Compound  Space group  Case  Functional  Remark  Result
trigonal nickel(II) perrhenate (NiRe₂O₈)  No. 164  neutral V_Re defect, vs. pure elements, 33 atoms/cell  r2SCAN  doubtful: it includes the strain energy of another functional's geometry  defect formation energy 12.8 eV
PtCu3Zn4  Pmma  Al substituting for Zn (site 2 of 2), 1 in 16  r2SCAN  -  lattice constant a 8.573 Å; lattice constant b 5.469 Å; lattice constant c 4.440 Å; mean distance from the doped site to its 12 nearest neighbours 2.647 Å; change in volume per atom 0.189 %
hexagonal CuPdSr₂As₂  No. 187  Ba_Sr defect, 1/8 substitution  PBEsol  doubtful  density of states within about 0.4 eV of the Fermi level 0.276 states/eV per atom
monoclinic Zr₅HfP₂As₂  No. 8  -  HSE06  -  energy of formation -1.1 eV per atom
α-tungstic oxide  No. 129  -  r2SCAN  -  shear modulus (Hill average) 99.88 GPa; Young's modulus (Hill average) 252.1 GPa; elastic constant C11 361.6 GPa; elastic constant C12 207.5 GPa; elastic constant C13 94.31 GPa; elastic constant C33 200.0 GPa
tetragonal Hg₃STe₂  No. 119  (100)-oriented surface, t_film = 6.7 Å  N12-SX  -  electron affinity 4.1 eV
monoclinic Ge₃As₂P  No. 12  -  rVV10  -  shear modulus (Hill average) 24.91 GPa; Young's modulus (Hill average) 61.01 GPa; Poisson's ratio (Hill average) 0.225
CoCuSn4  R-3m  (11-20) surface, 6.6 Å film  SOGGA  -  density of states within about 0.2 eV of the Fermi level 0.776 states/eV per atom